Computed values

W4 cluster adsorbed on clean AlN(10-10), no reaction with the surface / GGA-PBEsol (remark: the same calculation in r2SCAN+rVV10 missed its lab check) / energy of the heaped or upright form less the flat-lying form: 0.29 eV
adsorbed Cu cluster of size n = 6 on Mo(110), no reaction with the surface / GGA-PBEsol (remark: the same calculation in r2SCAN+rVV10 missed its lab check) / energy of the heaped or upright form less the flat-lying form: 1.03 eV
W2 on S-deficient monolayer MoS2 (freestanding, one S vacancy per 16 top S sites), no reaction with the surface / rev-vdW-DF2 (remark: the same calculation in r2SCAN+rVV10 missed its lab check; only one of the forms has an atom in the vacancy; rests on an intact structure that is metastable against reacting with the surface; the flat form isn't level) / energy of the heaped or upright form less the flat-lying form: 3.51 eV
Mo5 cluster adsorbed on clean TiN(100), no reaction with the surface / r²SCAN+rVV10 (remark: this method missed its lab check; the program warned about an electronic state) / energy of the heaped or upright form less the flat-lying form: -0.20 eV
adsorbed In cluster of size n = 4 on Al(111), no reaction with the surface / GGA-PBEsol (remark: the same calculation in r2SCAN+rVV10 missed its lab check; a larger cell may hold a lower, longer shape) / energy of the heaped or upright form less the flat-lying form: 0.53 eV
Co4/Co(0001), no reaction with the surface / r²SCAN+rVV10 (remark: this method missed its lab check) / energy of the heaped or upright form less the flat-lying form: 1.13 eV
indium cluster (n = 4) on a monolayer WSe2 support, no reaction with the surface / HSE06+D3(BJ)//r²SCAN+rVV10 (remark: the same calculation in r2SCAN+rVV10 missed its lab check; the program warned about an electronic state) / energy of the heaped or upright form less the flat-lying form: 0.74 eV
a 2-atom Au cluster on bare TiC(100), unreacted with the surface / RPBE (remark: the same calculation in r2SCAN+rVV10 missed its lab check) / energy of the heaped or upright form less the flat-lying form: -0.37 eV
a 6-atom Ta cluster on Ti(0001), unreacted with the surface / GGA-PBEsol (remark: the same calculation in r2SCAN+rVV10 missed its lab check; the program warned about an electronic state; the slab's magnetism may be an artefact) / energy of the heaped or upright form less the flat-lying form: -0.29 eV
Pt_5/ZnO(10-10) (wurtzite, bare surface), no reaction with the surface / r²SCAN+rVV10 (remark: this method missed its lab check; the flat form isn't level) / energy of the heaped or upright form less the flat-lying form: -0.07 eV
a 6-atom Ta cluster on Cu(111), unreacted with the surface / GGA-PBEsol (remark: the same calculation in r2SCAN+rVV10 missed its lab check; a larger cell may hold a lower, longer shape) / energy of the heaped or upright form less the flat-lying form: -0.45 eV
6-atom Co nanocluster on a single-layer 1T-PtSe2 nanosheet, no reaction with the surface / r²SCAN+rVV10 (remark: this method missed its lab check; a larger cell may hold a lower, longer shape; rests on an intact structure that is metastable against reacting with the surface; the flat form isn't level) / energy of the heaped or upright form less the flat-lying form: -0.14 eV
4-atom Ir cluster on hydroxylated α-Al2O3(0001), with 15.3 bridging OH per nm², no reaction with the surface / GGA-PBEsol (remark: the same calculation in r2SCAN+rVV10 missed its lab check; the flat form isn't level) / energy of the heaped or upright form less the flat-lying form: -0.72 eV
adsorbed Ti cluster of size n = 6 on Ru(0001), no reaction with the surface / r²SCAN+rVV10 (remark: this method missed its lab check; a larger cell may hold a lower, longer shape; the program warned about an electronic state) / energy of the heaped or upright form less the flat-lying form: 2.70 eV
antimony cluster (n = 6) on a monolayer WS2 support, no reaction with the surface / HSE06+D3(BJ)//r²SCAN+rVV10 (remark: the same calculation in r2SCAN+rVV10 missed its lab check; the flat form isn't level) / energy of the heaped or upright form less the flat-lying form: -1.87 eV
rhodium cluster (n = 2) on a monolayer MoSe2 support, no reaction with the surface / GGA-PBEsol (remark: the same calculation in r2SCAN+rVV10 missed its lab check; rests on an intact structure that is metastable against reacting with the surface) / energy of the heaped or upright form less the flat-lying form: 1.62 eV
aluminum cluster (n = 2) on a bare monoclinic-phase HfO2(-111) substrate, no reaction with the surface / GGA-PBEsol (remark: the same calculation in r2SCAN+rVV10 missed its lab check; the heaped form may be barely stable, or a saddle) / energy of the heaped or upright form less the flat-lying form: 0.93 eV
a 5-atom Al cluster on Ir(111), unreacted with the surface / GGA-PBEsol (remark: the same calculation in r2SCAN+rVV10 missed its lab check; a larger cell may hold a lower, longer shape) / energy of the heaped or upright form less the flat-lying form: 1.60 eV
Al_6 adsorbed on pristine β-Mo2N(001), no reaction with the surface / RPBE (remark: the same calculation in r2SCAN+rVV10 missed its lab check) / energy of the heaped or upright form less the flat-lying form: 0.44 eV
Sb_5 on fully CH3-terminated Si(111) (one CH3 on each top Si atom), no reaction with the surface / GGA-PBEsol (remark: the same calculation in r2SCAN+rVV10 missed its lab check) / energy of the heaped or upright form less the flat-lying form: -0.84 eV
Au_3 on clean Ta-terminated θ-TaN(0001), no reaction with the surface / r²SCAN+rVV10 (remark: this method missed its lab check; the program warned about an electronic state; the slab's magnetism may be an artefact) / energy of the heaped or upright form less the flat-lying form: 1.72 eV
W4/W(110), no reaction with the surface / r²SCAN+rVV10 (remark: this method missed its lab check) / energy of the heaped or upright form less the flat-lying form: 2.75 eV
Au_4 cluster on graphene, no reaction with the surface / rev-vdW-DF2 (remark: the same calculation in r2SCAN+rVV10 missed its lab check) / energy of the heaped or upright form less the flat-lying form: -0.47 eV
Mn2 cluster adsorbed on clean GaN(10-10), no reaction with the surface / HSE06+D3(BJ)//r²SCAN+rVV10 (remark: the same calculation in r2SCAN+rVV10 missed its lab check) / energy of the heaped or upright form less the flat-lying form: 1.51 eV
Cu_5/TiO2(110) (rutile, clean surface), no reaction with the surface / GGA-PBEsol (remark: the same calculation in r2SCAN+rVV10 missed its lab check; depends on the slab's thickness) / energy of the heaped or upright form less the flat-lying form: 0.54 eV
Ag3 cluster adsorbed on clean InP(110), no reaction with the surface / GGA-PBEsol (remark: the same calculation in r2SCAN+rVV10 missed its lab check) / energy of the heaped or upright form less the flat-lying form: 1.49 eV
In6 cluster adsorbed on clean MgO(100), no reaction with the surface / HSE06+D3(BJ)//r²SCAN+rVV10 (remark: the same calculation in r2SCAN+rVV10 missed its lab check) / energy of the heaped or upright form less the flat-lying form: 0.60 eV
cluster of 5 W atoms on adsorbate-free tetragonal W2N(001) isostructural with β-Mo2N, no reaction with the surface / r²SCAN+rVV10 (remark: this method missed its lab check; rests on an intact structure that is metastable against reacting with the surface; the slab's magnetism may be an artefact; the surface is metastable, as it has a lower form) / energy of the heaped or upright form less the flat-lying form: 0.14 eV
Ru2 cluster adsorbed on clean TaC(100), no reaction with the surface / RPBE (remark: the same calculation in r2SCAN+rVV10 missed its lab check) / energy of the heaped or upright form less the flat-lying form: 3.06 eV
Sn_2/α-cristobalite SiO2(101), F coverage 4.9 per nm², no reaction with the surface / GGA-PBEsol (remark: the same calculation in r2SCAN+rVV10 missed its lab check; the flat form isn't level) / energy of the heaped or upright form less the flat-lying form: -0.01 eV
Rh_5 on β-Si3N4(10-10) (4.5 NH2 nm⁻² and 4.5 NH nm⁻²), no reaction with the surface / GGA-PBEsol (remark: the same calculation in r2SCAN+rVV10 missed its lab check; may include a change of the surface itself; an atom lies within the surface; the flat form isn't level) / energy of the heaped or upright form less the flat-lying form: -2.18 eV
molybdenum cluster (n = 2) on a monolayer MoTe2 support, no reaction with the surface / r²SCAN+rVV10 (remark: this method missed its lab check; rests on an intact structure that is metastable against reacting with the surface) / energy of the heaped or upright form less the flat-lying form: 0.15 eV